{"compound": "tetragonal Zn3Pt12Ge", "space_group": "No. 123", "method": "r²SCAN", "nearest neighbours (Pt–Zn) [Å]": 2.74, "nearest neighbours (Pt–Ge) [Å]": 2.75, "nearest neighbours (Pt–Pt) [Å]": 2.75}
{"compound": "rhombohedral PuHgTl2Cl6", "space_group": "No. 146", "method": "r²SCAN+rVV10", "nearest neighbours (Pu–Cl) [Å]": 2.60, "nearest neighbours (Tl–Cl) [Å]": 3.12, "nearest neighbours (Tl–Hg) [Å]": 3.43}
{"compound": "tetragonal Rh3As2", "space_group": "No. 115", "method": "r²SCAN", "nearest neighbours (Rh–As) [Å]": 2.39}
{"compound": "tetragonal RuC6O6B2F8", "space_group": "No. 87", "method": "r²SCAN+rVV10", "nearest neighbours (C–O) [Å]": 1.12, "nearest neighbours (B–F) [Å]": 1.40, "nearest neighbours (Ru–C) [Å]": 2.00}